Relaxed structures from a DFT study of SiCl adsorbed on Si-terminated NiSi2(111) precovered with 15.6 Si per nm²

They can include metastable forms and reference structures, such as a clean host or a free molecule. Learned potentials proposed many of the starting structures, and made any amorphous part.

A slab (ClNi36Si91), relaxed in rev-vdW-DF2 with the first 54 atoms held:
128
Lattice="11.5344 0 0 -5.7672 9.9891 0 0 0 30" pbc="T T F"
Si 0 2.22 6
Si 3.845 2.22 6
Si 7.69 2.22 6
Si -1.922 5.55 6
Si 1.922 5.55 6
Si 5.767 5.55 6
Si -3.845 8.879 6
Si 0 8.879 6
Si 3.845 8.879 6
Ni 1.922 1.11 6.785
Ni 5.767 1.11 6.785
Ni 9.612 1.11 6.785
Ni 0 4.44 6.785
Ni 3.845 4.44 6.785
Ni 7.69 4.44 6.785
Ni -1.922 7.769 6.785
Ni 1.922 7.769 6.785
Ni 5.767 7.769 6.785
Si 0 0 7.57
Si 3.845 0 7.57
Si 7.69 0 7.57
Si -1.922 3.33 7.57
Si 1.922 3.33 7.57
Si 5.767 3.33 7.57
Si -3.845 6.659 7.57
Si 0 6.659 7.57
Si 3.845 6.659 7.57
Si 1.922 1.11 9.139
Si 5.767 1.11 9.139
Si 9.612 1.11 9.139
Si 0 4.44 9.139
Si 3.845 4.44 9.139
Si 7.69 4.44 9.139
Si -1.922 7.769 9.139
Si 1.922 7.769 9.139
Si 5.767 7.769 9.139
Ni 0 0 9.924
Ni 3.845 0 9.924
Ni 7.69 0 9.924
Ni -1.922 3.33 9.924
Ni 1.922 3.33 9.924
Ni 5.767 3.33 9.924
Ni -3.845 6.659 9.924
Ni 0 6.659 9.924
Ni 3.845 6.659 9.924
Si 0 2.22 10.709
Si 3.845 2.22 10.709
Si 7.69 2.22 10.709
Si -1.922 5.55 10.709
Si 1.922 5.55 10.709
Si 5.767 5.55 10.709
Si -3.845 8.879 10.709
Si 0 8.879 10.709
Si 3.845 8.879 10.709
Si -1.891 3.326 12.283
Si 1.955 3.3 12.28
Si 5.796 3.303 12.281
Si 3.871 6.647 12.272
Si -3.813 6.653 12.263
Si 0.027 6.653 12.263
Si -1.896 9.941 12.278
Si -5.742 9.978 12.281
Si 1.95 9.979 12.282
Ni 1.932 5.538 13.047
Ni 5.814 5.546 13.047
Ni -1.893 5.559 13.049
Ni 3.879 2.147 13.067
Ni 0.035 2.216 13.08
Ni 7.72 2.219 13.085
Ni -3.831 8.852 13.09
Ni 0.04 8.854 13.091
Ni 3.872 8.858 13.075
Si 3.874 4.41 13.682
Si 1.94 1.076 13.885
Si 5.819 1.078 13.889
Si 9.643 1.095 13.863
Si 0.012 4.445 13.853
Si 7.737 4.447 13.858
Si 1.958 7.745 13.882
Si 5.788 7.747 13.891
Si -1.894 7.768 13.886
Si 3.891 2.096 15.433
Si 0.047 2.243 15.433
Si 7.736 2.241 15.44
Si 1.982 5.515 15.397
Si 5.806 5.519 15.4
Si -1.878 5.593 15.4
Si -3.833 8.848 15.448
Si 3.891 8.844 15.426
Si 0.066 8.852 15.447
Ni 3.9 4.31 15.905
Ni 9.668 1.099 16.226
Ni 0.018 4.465 16.203
Ni 7.771 4.464 16.21
Ni 1.918 1.053 16.288
Ni 5.868 1.058 16.301
Ni 2.009 7.695 16.276
Ni 5.766 7.689 16.294
Ni -1.878 7.784 16.253
Si 2.011 3.343 16.821
Si 5.781 3.349 16.845
Si 3.886 6.415 16.948
Si 2.011 9.941 16.929
Si 5.785 9.938 16.939
Si 3.891 0.013 17.022
Si -1.871 3.354 16.965
Si -3.793 6.668 16.996
Si 0.038 6.667 16.985
Si 9.617 1.368 18.584
Si 5.78 1.329 18.749
Si -0.07 4.727 18.659
Si 7.757 4.727 18.658
Si -1.922 7.974 18.671
Si 1.933 8.04 18.652
Si 5.763 8.059 18.678
Si 1.873 1.317 18.753
Si 3.846 5.155 19.056
Si 1.986 3.676 19.193
Si 5.717 3.683 19.238
Si 3.836 0.216 19.589
Si -1.92 3.578 19.631
Si -3.846 6.942 19.633
Si 0.014 6.938 19.621
Si -0.104 0.279 19.727
Si 7.771 0.279 19.662
Si 3.842 7.38 19.941
Si 3.803 9.463 21.141
Cl 3.741 9.519 23.221

A slab (ClNi36Si91), relaxed in rev-vdW-DF2 with the first 54 atoms held:
128
Lattice="11.5344 0 0 -5.7672 9.9891 0 0 0 30" pbc="T T F"
Si 0 2.22 6
Si 3.845 2.22 6
Si 7.69 2.22 6
Si -1.922 5.55 6
Si 1.922 5.55 6
Si 5.767 5.55 6
Si -3.845 8.879 6
Si 0 8.879 6
Si 3.845 8.879 6
Ni 1.922 1.11 6.785
Ni 5.767 1.11 6.785
Ni 9.612 1.11 6.785
Ni 0 4.44 6.785
Ni 3.845 4.44 6.785
Ni 7.69 4.44 6.785
Ni -1.922 7.769 6.785
Ni 1.922 7.769 6.785
Ni 5.767 7.769 6.785
Si 0 0 7.57
Si 3.845 0 7.57
Si 7.69 0 7.57
Si -1.922 3.33 7.57
Si 1.922 3.33 7.57
Si 5.767 3.33 7.57
Si -3.845 6.659 7.57
Si 0 6.659 7.57
Si 3.845 6.659 7.57
Si 1.922 1.11 9.139
Si 5.767 1.11 9.139
Si 9.612 1.11 9.139
Si 0 4.44 9.139
Si 3.845 4.44 9.139
Si 7.69 4.44 9.139
Si -1.922 7.769 9.139
Si 1.922 7.769 9.139
Si 5.767 7.769 9.139
Ni 0 0 9.924
Ni 3.845 0 9.924
Ni 7.69 0 9.924
Ni -1.922 3.33 9.924
Ni 1.922 3.33 9.924
Ni 5.767 3.33 9.924
Ni -3.845 6.659 9.924
Ni 0 6.659 9.924
Ni 3.845 6.659 9.924
Si 0 2.22 10.709
Si 3.845 2.22 10.709
Si 7.69 2.22 10.709
Si -1.922 5.55 10.709
Si 1.922 5.55 10.709
Si 5.767 5.55 10.709
Si -3.845 8.879 10.709
Si 0 8.879 10.709
Si 3.845 8.879 10.709
Si 0.031 0.007 12.265
Si 3.868 0.009 12.265
Si 7.726 0.008 12.265
Si -1.894 3.281 12.282
Si 1.949 3.284 12.282
Si 5.795 3.329 12.286
Si -3.82 6.647 12.287
Si 0.027 6.623 12.278
Si 3.88 6.649 12.288
Ni -1.895 5.486 13.046
Ni 1.954 5.491 13.047
Ni 0.029 8.884 13.009
Ni 0.029 2.188 13.128
Ni 3.884 2.206 13.096
Ni 7.708 2.203 13.096
Ni 5.798 5.553 13.108
Ni -3.826 8.902 13.054
Ni 3.887 8.904 13.053
Si -1.902 7.745 13.676
Si 1.959 7.748 13.676
Si 1.964 1.117 13.936
Si 5.797 1.089 13.887
Si 9.63 1.117 13.937
Si 0.031 4.405 13.897
Si 3.881 4.419 13.903
Si 7.714 4.417 13.904
Si 5.798 7.793 13.856
Si 0.057 8.853 15.35
Si -1.884 5.481 15.405
Si 1.971 5.477 15.407
Si -3.782 8.923 15.417
Si 3.887 8.925 15.418
Si 0.044 2.202 15.514
Si 3.901 2.208 15.465
Si 7.727 2.21 15.465
Si 5.811 5.619 15.476
Ni -1.876 7.686 15.898
Ni 1.993 7.682 15.896
Ni 5.821 7.841 16.204
Ni 5.818 1.009 16.271
Ni 0.043 4.413 16.295
Ni 3.911 4.437 16.307
Ni 7.714 4.442 16.305
Ni 2.034 1.118 16.352
Ni 9.597 1.115 16.355
Si 0.057 6.721 16.765
Si 5.815 3.299 16.905
Si -3.741 6.733 16.878
Si 3.849 6.729 16.88
Si -1.886 9.772 16.95
Si 1.983 9.77 16.948
Si 0.049 0.062 17.004
Si -1.892 3.377 17.078
Si 1.983 3.377 17.081
Si 5.811 1.408 18.498
Si 3.812 4.799 18.739
Si 7.802 4.803 18.738
Si 0.04 4.851 18.703
Si 5.81 8.179 18.67
Si 2.039 1.558 18.82
Si 9.594 1.562 18.818
Si 0.044 7.234 19.087
Si -1.854 8.645 19.083
Si 1.939 8.639 19.076
Si -3.707 7.154 19.298
Si 3.8 7.153 19.302
Si 5.81 3.729 19.52
Si 0.051 0.431 19.57
Si -1.815 3.805 19.773
Si 1.901 3.801 19.771
Si 4.054 0.86 20.013
Si 7.579 0.857 20.002
Si 5.82 2.038 21.227
Cl 5.824 2.426 23.275

A slab (ClNi36Si91), relaxed in rev-vdW-DF2 with the first 54 atoms held:
128
Lattice="11.5344 0 0 -5.7672 9.9891 0 0 0 30" pbc="T T F"
Si 0 2.22 6
Si 3.845 2.22 6
Si 7.69 2.22 6
Si -1.922 5.55 6
Si 1.922 5.55 6
Si 5.767 5.55 6
Si -3.845 8.879 6
Si 0 8.879 6
Si 3.845 8.879 6
Ni 1.922 1.11 6.785
Ni 5.767 1.11 6.785
Ni 9.612 1.11 6.785
Ni 0 4.44 6.785
Ni 3.845 4.44 6.785
Ni 7.69 4.44 6.785
Ni -1.922 7.769 6.785
Ni 1.922 7.769 6.785
Ni 5.767 7.769 6.785
Si 0 0 7.57
Si 3.845 0 7.57
Si 7.69 0 7.57
Si -1.922 3.33 7.57
Si 1.922 3.33 7.57
Si 5.767 3.33 7.57
Si -3.845 6.659 7.57
Si 0 6.659 7.57
Si 3.845 6.659 7.57
Si 1.922 1.11 9.139
Si 5.767 1.11 9.139
Si 9.612 1.11 9.139
Si 0 4.44 9.139
Si 3.845 4.44 9.139
Si 7.69 4.44 9.139
Si -1.922 7.769 9.139
Si 1.922 7.769 9.139
Si 5.767 7.769 9.139
Ni 0 0 9.924
Ni 3.845 0 9.924
Ni 7.69 0 9.924
Ni -1.922 3.33 9.924
Ni 1.922 3.33 9.924
Ni 5.767 3.33 9.924
Ni -3.845 6.659 9.924
Ni 0 6.659 9.924
Ni 3.845 6.659 9.924
Si 0 2.22 10.709
Si 3.845 2.22 10.709
Si 7.69 2.22 10.709
Si -1.922 5.55 10.709
Si 1.922 5.55 10.709
Si 5.767 5.55 10.709
Si -3.845 8.879 10.709
Si 0 8.879 10.709
Si 3.845 8.879 10.709
Si -1.907 3.321 12.277
Si 1.946 3.324 12.273
Si 5.804 3.323 12.277
Si -3.82 6.631 12.277
Si 0.022 6.646 12.277
Si 3.869 6.645 12.277
Si -5.751 9.971 12.273
Si -1.895 9.973 12.272
Si 1.945 9.976 12.277
Ni 3.88 2.216 13.047
Ni -3.824 8.85 13.047
Ni 0.015 2.211 13.054
Ni 7.713 2.202 13.088
Ni -1.895 5.538 13.088
Ni 1.947 5.537 13.076
Ni 5.791 5.536 13.083
Ni 0.018 8.869 13.079
Ni 3.868 8.865 13.076
Si 1.95 1.094 13.777
Si 5.791 1.099 13.87
Si 9.635 1.095 13.878
Si 0.024 4.427 13.878
Si 3.869 4.43 13.867
Si 7.715 4.425 13.887
Si -1.901 7.754 13.869
Si 1.943 7.758 13.866
Si 5.788 7.753 13.867
Si 0.017 2.21 15.389
Si 3.908 2.221 15.378
Si 1.95 5.549 15.426
Si 5.803 5.529 15.448
Si -3.814 8.824 15.378
Si 0.028 8.863 15.427
Si 3.859 8.855 15.426
Si 7.727 2.199 15.454
Si -1.886 5.527 15.454
Ni 1.988 1.071 16.091
Ni 3.882 4.416 16.246
Ni 5.806 7.749 16.245
Ni 1.946 7.755 16.221
Ni 5.794 1.1 16.255
Ni 9.668 1.085 16.27
Ni 0.05 4.403 16.27
Ni 7.735 4.413 16.259
Ni -1.9 7.75 16.255
Si 1.973 3.302 16.859
Si -5.718 9.958 16.859
Si -1.869 9.958 16.887
Si -1.886 3.309 17.014
Si 5.8 3.318 17.005
Si -3.818 6.637 17.004
Si 0.033 6.643 16.983
Si 3.868 6.646 16.981
Si 1.954 9.969 16.983
Si 1.835 1.161 18.325
Si 1.814 7.833 18.632
Si 5.576 1.185 18.715
Si 9.522 1.212 18.705
Si -0.133 4.469 18.705
Si 3.716 4.463 18.695
Si 7.575 4.507 18.664
Si -2.081 7.9 18.715
Si 5.684 7.872 18.695
Si 3.744 6.719 19.54
Si -0.004 0.149 19.559
Si 7.56 0.065 19.55
Si 1.792 3.261 19.558
Si 5.662 3.406 19.64
Si -0.12 6.741 19.55
Si 7.572 6.715 19.639
Si 3.578 0.156 19.668
Si 9.471 3.413 19.672
Si 1.737 1.22 21.034
Cl 1.583 1.311 23.122

A slab (ClNi36Si91), relaxed in rev-vdW-DF2 with the first 54 atoms held:
128
Lattice="11.5344 0 0 -5.7672 9.9891 0 0 0 30" pbc="T T F"
Si 0 2.22 6
Si 3.845 2.22 6
Si 7.69 2.22 6
Si -1.922 5.55 6
Si 1.922 5.55 6
Si 5.767 5.55 6
Si -3.845 8.879 6
Si 0 8.879 6
Si 3.845 8.879 6
Ni 1.922 1.11 6.785
Ni 5.767 1.11 6.785
Ni 9.612 1.11 6.785
Ni 0 4.44 6.785
Ni 3.845 4.44 6.785
Ni 7.69 4.44 6.785
Ni -1.922 7.769 6.785
Ni 1.922 7.769 6.785
Ni 5.767 7.769 6.785
Si 0 0 7.57
Si 3.845 0 7.57
Si 7.69 0 7.57
Si -1.922 3.33 7.57
Si 1.922 3.33 7.57
Si 5.767 3.33 7.57
Si -3.845 6.659 7.57
Si 0 6.659 7.57
Si 3.845 6.659 7.57
Si 1.922 1.11 9.139
Si 5.767 1.11 9.139
Si 9.612 1.11 9.139
Si 0 4.44 9.139
Si 3.845 4.44 9.139
Si 7.69 4.44 9.139
Si -1.922 7.769 9.139
Si 1.922 7.769 9.139
Si 5.767 7.769 9.139
Ni 0 0 9.924
Ni 3.845 0 9.924
Ni 7.69 0 9.924
Ni -1.922 3.33 9.924
Ni 1.922 3.33 9.924
Ni 5.767 3.33 9.924
Ni -3.845 6.659 9.924
Ni 0 6.659 9.924
Ni 3.845 6.659 9.924
Si 0 2.22 10.709
Si 3.845 2.22 10.709
Si 7.69 2.22 10.709
Si -1.922 5.55 10.709
Si 1.922 5.55 10.709
Si 5.767 5.55 10.709
Si -3.845 8.879 10.709
Si 0 8.879 10.709
Si 3.845 8.879 10.709
Si -1.907 3.321 12.278
Si 1.962 3.313 12.264
Si 5.77 3.328 12.275
Si -3.817 6.643 12.281
Si 0.036 6.638 12.283
Si 3.879 6.633 12.264
Si -5.741 9.974 12.272
Si -1.894 9.973 12.281
Si 1.938 9.98 12.278
Ni 0.048 2.221 13.045
Ni 3.868 8.837 13.045
Ni 3.86 2.199 13.091
Ni 7.675 2.229 13.058
Ni -1.887 5.53 13.081
Ni 1.97 5.522 13.052
Ni 5.793 5.546 13.091
Ni -3.825 8.868 13.074
Ni 0.034 8.859 13.081
Si 9.631 1.099 13.676
Si 1.942 1.092 13.885
Si 5.777 1.088 13.879
Si 0.054 4.429 13.857
Si 3.885 4.417 13.885
Si 7.713 4.442 13.879
Si 1.958 7.728 13.857
Si -1.897 7.755 13.867
Si 5.793 7.761 13.885
Si 0.025 2.196 15.396
Si 3.863 2.179 15.446
Si 7.642 2.247 15.424
Si -1.848 5.507 15.437
Si 2.016 5.495 15.401
Si 5.811 5.554 15.446
Si 0.074 8.836 15.436
Si -3.818 8.863 15.424
Si 3.878 8.869 15.396
Ni 9.566 1.136 15.899
Ni 0.099 4.422 16.213
Ni -1.87 7.74 16.237
Ni 1.987 7.692 16.213
Ni 1.892 1.075 16.286
Ni 5.756 1.058 16.286
Ni 3.919 4.397 16.256
Ni 7.73 4.476 16.287
Ni 5.782 7.813 16.286
Si -1.866 3.25 16.823
Si 2.019 9.98 16.823
Si -3.809 6.678 16.928
Si -1.92 9.95 16.928
Si 11.386 0.086 16.953
Si 1.993 3.295 16.986
Si 5.844 3.285 17.016
Si 0.078 6.614 16.972
Si 3.91 6.616 16.986
Si -1.671 7.622 18.595
Si 2.203 0.932 18.67
Si 0.309 4.339 18.66
Si 4.055 4.317 18.668
Si 2.163 7.551 18.66
Si 6.061 7.614 18.669
Si 5.959 0.962 18.753
Si 7.913 4.344 18.754
Si 10.271 0.728 19.066
Si -1.619 3.082 19.206
Si 2.287 9.849 19.206
Si 2.196 3.162 19.617
Si 5.99 3.2 19.588
Si 4.126 6.505 19.618
Si 0.249 6.514 19.653
Si -3.51 6.576 19.718
Si -1.685 9.738 19.719
Si -5.105 9.605 19.95
Si -3.307 8.566 21.154
Cl -3.276 8.548 23.234

A slab (ClNi36Si91), relaxed in rev-vdW-DF2 with the first 54 atoms held:
128
Lattice="11.5344 0 0 -5.7672 9.9891 0 0 0 30" pbc="T T F"
Si 0 2.22 6
Si 3.845 2.22 6
Si 7.69 2.22 6
Si -1.922 5.55 6
Si 1.922 5.55 6
Si 5.767 5.55 6
Si -3.845 8.879 6
Si 0 8.879 6
Si 3.845 8.879 6
Ni 1.922 1.11 6.785
Ni 5.767 1.11 6.785
Ni 9.612 1.11 6.785
Ni 0 4.44 6.785
Ni 3.845 4.44 6.785
Ni 7.69 4.44 6.785
Ni -1.922 7.769 6.785
Ni 1.922 7.769 6.785
Ni 5.767 7.769 6.785
Si 0 0 7.57
Si 3.845 0 7.57
Si 7.69 0 7.57
Si -1.922 3.33 7.57
Si 1.922 3.33 7.57
Si 5.767 3.33 7.57
Si -3.845 6.659 7.57
Si 0 6.659 7.57
Si 3.845 6.659 7.57
Si 1.922 1.11 9.139
Si 5.767 1.11 9.139
Si 9.612 1.11 9.139
Si 0 4.44 9.139
Si 3.845 4.44 9.139
Si 7.69 4.44 9.139
Si -1.922 7.769 9.139
Si 1.922 7.769 9.139
Si 5.767 7.769 9.139
Ni 0 0 9.924
Ni 3.845 0 9.924
Ni 7.69 0 9.924
Ni -1.922 3.33 9.924
Ni 1.922 3.33 9.924
Ni 5.767 3.33 9.924
Ni -3.845 6.659 9.924
Ni 0 6.659 9.924
Ni 3.845 6.659 9.924
Si 0 2.22 10.709
Si 3.845 2.22 10.709
Si 7.69 2.22 10.709
Si -1.922 5.55 10.709
Si 1.922 5.55 10.709
Si 5.767 5.55 10.709
Si -3.845 8.879 10.709
Si 0 8.879 10.709
Si 3.845 8.879 10.709
Si -1.886 3.323 12.276
Si 1.937 3.321 12.277
Si 5.79 3.325 12.273
Si -3.821 6.646 12.277
Si 0.024 6.631 12.276
Si 3.866 6.647 12.277
Si -5.746 9.977 12.277
Si -1.907 9.972 12.273
Si 1.949 9.974 12.272
Ni 7.724 2.216 13.047
Ni 0.02 8.851 13.047
Ni 0.023 2.202 13.088
Ni 3.858 2.212 13.054
Ni -1.899 5.536 13.083
Ni 1.949 5.538 13.088
Ni 5.791 5.537 13.076
Ni -3.823 8.865 13.076
Ni 3.862 8.869 13.079
Si 5.793 1.095 13.777
Si 1.945 1.096 13.878
Si 9.635 1.099 13.87
Si 0.025 4.425 13.887
Si 3.868 4.427 13.877
Si 7.714 4.43 13.867
Si -1.903 7.753 13.867
Si 1.943 7.754 13.869
Si 5.786 7.758 13.866
Si 3.86 2.212 15.388
Si 7.751 2.222 15.379
Si -1.888 5.53 15.448
Si 5.794 5.551 15.426
Si 0.03 8.825 15.378
Si -3.832 8.856 15.426
Si 3.872 8.864 15.427
Si 0.035 2.199 15.455
Si 1.957 5.528 15.454
Ni 5.831 1.073 16.09
Ni 7.725 4.417 16.246
Ni -1.884 7.751 16.245
Ni 5.79 7.757 16.221
Ni 1.977 1.086 16.27
Ni 9.637 1.1 16.258
Ni 0.043 4.413 16.259
Ni 3.892 4.405 16.269
Ni 1.943 7.75 16.255
Si 5.816 3.304 16.859
Si -1.875 9.96 16.86
Si 1.972 9.958 16.885
Si -1.892 3.319 17.005
Si 1.957 3.31 17.013
Si -3.823 6.648 16.981
Si 0.025 6.637 17.004
Si 3.877 6.643 16.983
Si -5.737 9.97 16.984
Si 5.683 1.164 18.323
Si 5.662 7.835 18.633
Si 1.838 1.213 18.707
Si 9.429 1.189 18.716
Si -0.111 4.509 18.664
Si 3.717 4.47 18.705
Si 7.565 4.465 18.695
Si -2.002 7.875 18.695
Si 1.768 7.9 18.715
Si 7.593 6.722 19.54
Si 11.411 0.068 19.553
Si 3.848 0.151 19.562
Si 5.643 3.262 19.561
Si 9.511 3.41 19.641
Si -0.114 6.717 19.639
Si 3.729 6.742 19.551
Si 7.429 0.158 19.662
Si 1.786 3.415 19.672
Si 5.594 1.217 21.033
Cl 5.464 1.29 23.123
